Formula	Case	Theory	Remark	Common logarithm of the fraction of sites occupied by the intact molecule at equilibrium at 250 °C, disregarding reactions
Ru(0001)-(1×1)-H with H in fcc sites	methoxo(methyl)bis(methylcyclopentadienyl)hafnium adsorbed, 1.01 nm² surface unit cell, gas-phase pressure of 10 Pa	transition-state theory on optB88-vdW//r²SCAN+rVV10	not checked against measurements; another reaction may be faster; crowded by its periodic images	-5.8